Calculated properties

formula & case & functional & remark & result \\
\hline
amorphous InGaZnO$_4$ & O atom (bonded to 1 In and 2 Ga; 3.83 Å from the defect) at interstitial H (charge +1; as a hydroxyl; nearest metals Zn at 2.3 Å, Ga at 2.4 Å, Zn at 2.8 Å, In at 3.0 Å and Ga at 3.1 Å) & LAK on r²SCAN geometries & such values missed their lab check; a learned potential made the glass; the structure isn't a minimum in HSE06; includes a lasting rearrangement of the glass & electric quadrupole coupling constant C_Q of the O-17 nucleus 4.95 MHz \\
In-Ga-Zn oxide (amorphous, 3:2:1 metal atomic ratio) & O atom (bonded to 3 In and 1 Zn; 3.87 Å from the defect) at interstitial H (charge -1; as H on metal; nearest metals In at 1.9 Å, In at 2.0 Å, Ga at 2.8 Å, Ga at 3.0 Å and In at 3.5 Å) & DFT-r2SCAN & such values missed their lab check; a learned potential made the glass; the structure isn't a minimum in HSE06; usually not the lowest form at this charge & electric quadrupole coupling constant C_Q of the O-17 nucleus 4.12 MHz; asymmetry parameter η of the electric field gradient tensor 0.32 \\
amorphous Ga$_2$O$_3$ & O atom (bonded to 2 Ga; 3.07 Å from the defect) at an O vacancy holding one H (charge +1; as H on metal; the missing O was bonded to 4 Ga; nearest metals Ga at 1.8 Å, Ga at 2.1 Å, Ga at 2.2 Å, Ga at 2.3 Å and Ga at 3.4 Å) & HSE06 on r²SCAN geometries & such values missed their lab check; a learned potential made the glass & electric quadrupole coupling constant C_Q of the O-17 nucleus 4.92 MHz \\
amorphous In-Ga-Zn oxide (In:Ga:Zn = 3:1:2) & O atom (bonded to 2 In and 1 Zn; to 3 In and 1 Zn without the defect; 1.79 Å from the defect) at an O vacancy (charge +2; the missing O was bonded to 3 In; nearest metals In at 2.1 Å, In at 2.2 Å, In at 2.6 Å, In at 2.7 Å and Zn at 3.6 Å) & DFT-r2SCAN & such values missed their lab check; a learned potential made the glass & electric quadrupole coupling constant C_Q of the O-17 nucleus 5.52 MHz; asymmetry parameter η of the electric field gradient tensor 0.08 \\
amorphous In-Zn oxide (In:Zn = 1:3) & O atom (bonded to 1 In and 3 Zn; 2.85 Å from the defect) at interstitial H (charge +1; as a hydroxyl; nearest metals Zn at 2.3 Å, In at 2.7 Å, Zn at 2.7 Å, Zn at 2.8 Å and In at 2.8 Å) & DFT-r2SCAN & such values missed their lab check; a learned potential made the glass & electric quadrupole coupling constant C_Q of the O-17 nucleus -3.46 MHz; asymmetry parameter η of the electric field gradient tensor 0.05 \\
In-Ga-Zn oxide (amorphous, 4:1:1 metal atomic ratio) & O atom (bonded to 4 In at 2.15 to 2.21 Å), defect-free, quenched sample 4 & r²SCAN with semicore states & such values missed their lab check; a learned potential made the glass & electric quadrupole coupling constant C_Q of the O-17 nucleus 2.16 MHz \\
In-Ga-Zn oxide (amorphous, 2:1:1 metal atomic ratio) & O atom (bonded to 1 In, 1 Ga and 1 Zn at 1.86 to 2.05 Å), defect-free, quenched sample 3 & r²SCAN with semicore states & such values missed their lab check; a learned potential made the glass & electric quadrupole coupling constant C_Q of the O-17 nucleus 5.84 MHz \\
amorphous Ga-Zn-O with Ga:Zn = 1:5 & O atom (bonded to 1 Ga and 2 Zn at 1.79 to 1.96 Å), defect-free, quenched sample 2 & DFT-r2SCAN & such values missed their lab check; a learned potential made the glass & electric quadrupole coupling constant C_Q of the O-17 nucleus -4.58 MHz; asymmetry parameter η of the electric field gradient tensor 0.85 \\